Crystal  Symmetry  System  Method  Remark  Result
monoclinic Sr₂LuBiO₆  C2/m  neutral interstitial strontium, 30-atom cell  HSE06 hybrid DFT  -  theoretical HOMO-LUMO energy gap ΔEHL 1.817 eV
aragonite (CaCO₃)  -  (001) surface plane, 4.0 Å film  HISS  -  theoretical band gap Eg 6.28 eV
rhombohedral Mn₃Fe₂Co₂  R3̄m  (0001) surface plane, 13.9 Å film  GGA-PBEsol  -  γ_surf 2.60 J/m²
monoclinic BiGaSe₃  P2₁/m  (110) surface plane, 13.9 Å film  r2SCAN meta-GGA  -  IP 6.02 eV
monoclinic Rh₂In₉  P2₁/c  (001) surface plane, 9.7 Å film  r2SCAN meta-GGA  -  mean NN distance 2.702 Å; z_max − z_min of the slab's atomic positions 9.754 Å; shortest nearest-neighbor distance 2.616 Å
trigonal Sn₅Ge₇Si₄  P3m1  antimony replacing tin (next to 3 Si and 1 Sn), 1 in 15  r2SCAN+rVV10  -  ΔE_sub 0.80 eV
monoclinic Na₂MoCl₂F₄  C2/m  -  r2SCAN meta-GGA  -  atomic volume 18.5 Å3/atom
cubic TiNbVIr  F4̄3m  (110) surface plane, 10.9 Å film  MACE-MPA-0 (machine-learned potential)  -  γ_surf 2.27 J/m²
tetragonal Zr₁₂In₃Ga  P4/mmm  neutral zirconium monovacancy (site 2 of 5), 32-atom cell, from the pure elements  HSE06 hybrid DFT  doubtful: it includes the strain energy of another functional's geometry  defect formation energy 1.48 eV
tetragonal Fe₂PtNi  I4/mmm  neutral nickel monovacancy, 32-atom cell  HISS  -  electronic density of states near the Fermi level (within about 0.4 eV) 0.308 states/eV per atom; spin polarisation of the electronic states near the Fermi level -41.84 %; net spin magnetization integrated over the cell 59.54 μB; max. atomic spin moment ms 3.384 μB
monoclinic Ti₅CrN₆  C2/m  -  r2SCAN meta-GGA  not the ground state; doubtful  incompressibility 289 GPa
tetragonal Sn₆SiO₈  I4̄m2  iron replacing tin, 1 in 12  GGA-PBEsol  -  net spin magnetization integrated over the cell 4 μB; max. atomic spin moment ms 3.142 μB
tetragonal Au₅Cu₄  I4/mmm  -  EAM (force field)  doubtful: it relaxed to a cell whose proportions differ from the given one's by over 8%; without LO-TO splitting  highest-frequency Γ mode without LO–TO splitting 170 cm^-1
InSnI3  C2/m  (110) surface, 17.2 Å film  SOGGA  -  electron affinity 3.76 eV
cubic Mo₃Ru  Pm3̄n  silver replacing ruthenium, 1 in 8  GGA-PBEsol  -  electronic density of states near the Fermi level (within about 0.4 eV) 1.050 states/eV per atom
triclinic Ca₂Zn₂As₃  P1̄  -  OFR2  -  theoretical largest gap near EF 0.348 eV; theoretical HOMO-LUMO energy gap ΔEHL 0.348 eV
trigonal CsRbTeSe  P3m1  -  GGA-PBEsol  -  cell parameter a 5.711 Å; cell parameter along the c axis 6.117 Å
Sc5N4  R-3m  -  r2SCAN meta-GGA  -  electronic density of states near the Fermi level (within about 0.4 eV) 0.343 states/eV per atom
orthorhombic Co₅B₂P  Fmmm  palladium replacing cobalt (4-fold site), 1 in 20  r2SCAN meta-GGA  -  electronic density of states near the Fermi level (within about 0.4 eV) 0.558 states/eV per atom; spin polarisation of the electronic states near the Fermi level -37.62 %; net spin magnetization integrated over the cell 21.16 μB; max. atomic spin moment ms 1.337 μB
SnSe5  C2/m  sheet, 2 layers  TASK  -  IP 5.91 eV
Zr2AlN  R-3m  neutral Zr vacancy, 52-atom cell, from the pure elements  GGA-PBEsol  doubtful  defect formation energy 3.32 eV
Ba2SrCaSe4  P2/m  neutral Se vacancy (next to 3 Ba, 1 Ca and 2 Sr), 32-atom cell  r2SCAN+D3(BJ)  doubtful  net spin magnetization integrated over the cell 0.500 μB; max. atomic spin moment ms 0.019 μB
tetragonal CaNi₄Sn₂  I4/mcm  (101) surface plane, 13.6 Å film  r2SCAN meta-GGA  -  electron work function 3.94 eV
cubic Ra₂CaPtO₆  Fm3̄m  neutral antisite radium on the calcium sublattice, 40-atom cell  HSE06 hybrid DFT  -  electronic density of states near the Fermi level (within about 0.4 eV) 0.535 states/eV per atom
rhombohedral RbAu₃Si  R3m  (112̄0) surface plane, 6.8 Å film  HSE06 hybrid DFT  -  theoretical smallest valence-to-conduction band gap at the same k-point 0.920 eV
Mo6SnSe8  R-3  As substituting for Sn, 1 in 4  r2SCAN meta-GGA  -  cell parameter a 9.690 Å; cell parameter along the c axis 11.84 Å; average bond length at the dopant site (8 nearest neighbors) 3.072 Å; change in cell volume per atom 1.486 %
trigonal Ni₃AuInBi  P3m1  cadmium replacing indium, 1 in 6  r2SCAN meta-GGA  -  ΔE_sub 0.24 eV
orthorhombic Ru₅Ir₆Co  Immm  (001) surface plane, 5.7 Å film  r2SCAN meta-GGA  doubtful  electronic density of states near the Fermi level (within about 0.2 eV) 1.262 states/eV per atom; spin polarisation of the electronic states near the Fermi level -14.42 %; max. atomic spin moment ms 2.061 μB
monoclinic LaAl₃O₆  C2/c  (001) surface plane, 5.4 Å film  r2SCAN+D3(BJ)-ATM  -  electron affinity 1.46 eV
tetragonal Ga₂AsBi  I4̄2d  (110) surface plane, 10.6 Å film  HSE06 hybrid DFT  -  theoretical smallest valence-to-conduction band gap at the same k-point 0.982 eV
A15 Mo₃Al  -  titanium replacing molybdenum, 1 in 24  r2SCAN meta-GGA  -  ΔE_sub -0.40 eV
CoC4N2H4Cl2  -  sheet  r2SCAN meta-GGA  -  cell parameter a 3.537 Å; b lattice parameter 7.014 Å; vertical distance between the top and bottom atoms 4.120 Å